Simulation summary

PBEsol run on AgAu₉Mg₂ (P4/mmm), Pb replacing Mg, 1/4 substitution finished: electronic density of states near the Fermi level (within about 0.4 eV) = 0.320 states/eV per atom
r²SCAN+rVV10 run on InCd₂AgS₄ (I4̄2m), Pb replacing In, 1/5 substitution (remark: doubtful: the moment doesn't fit the electron count, so bands are partly filled on this k-mesh) finished: total spin moment per cell = 0.753 μB, highest spin moment of any atom = 0.119 μB
optPBE-vdW run on MoPt3Ni3 (P63/m), neutral Ni vacancy, 28-atom cell finished: electronic density of states near the Fermi level (within about 0.4 eV) = 0.985 states/eV per atom
PBEsol run on RhRu₅ (P6̄m2), (112̄0) facet, film thickness 4.0 Å finished: surface energy per unit area = 3.5 J/m^2
PBEsol+DMFT run on NbRb₂Br₄I₂ (I4/mmm) finished: largest persistent d-electron local moment in the paramagnet = 0.954 μB, largest instantaneous d-shell magnetic moment = 1.700 μB
r²SCAN run on NiRh₂Ta (I4/mmm), neutral Ta vacancy, 32-atom supercell, referenced to the pure elements finished: formation enthalpy = 4.1 eV
N12 run on InNbTa (I4mm), (100) facet, film thickness 8.7 Å (remark: doubtful: it includes the strain energy of another functional's geometry) finished: surface energy per unit area = 2.4 J/m^2
r²SCAN run on AlGa₄PSb₄ (R3m), (112̄0) facet, film thickness 6.4 Å finished: electron affinity χ = 4.7 eV
v2-sregTM run on SrRuNiSi2 (I-4m2), (100) surface, 8.0 Å film finished: work function φ = 3.9 eV
HSE06 run on NdTeCl, (001) film, about 8 Å thick (remark: doubtful: this k-mesh is coarse for a metal) finished: electron affinity χ = 4.6 eV
BEEF-vdW run on Ti2As (I4/mmm), (001) surface, 21.1 Å film finished: work function φ = 3.4 eV
r²SCAN run on D022 Pd₃Nb (I4/mmm), Hf replacing Nb, 1/9 substitution finished: energy of substitution = -1.6 eV
PBEsol run on Y2Ge2Bi (P4/mbm), Cd substituting for Bi, 1 in 6 finished: electronic density of states near the Fermi level (within about 0.4 eV) = 0.489 states/eV per atom
r²SCAN run on ordered Cs₁.₅Rb₀.₅Te (P4̄m2), neutral Cs vacancy (site 1 of 3), 24-atom supercell finished: average outward displacement of the defect's nearest neighbors = 0.133 angstrom, max. displacement of host atoms = 0.229 angstrom
r²SCAN run on NiCo₂Ta (R3̄m) (remark: doubtful: it includes the strain energy of another functional's geometry) finished: heat of formation = -0.2 eV/atom
HISS run on Y₆BS₅ (C2/m), (100) facet, film thickness 9.4 Å finished: electronic density of states near the Fermi level (within about 0.2 eV) = 0.274 states/eV per atom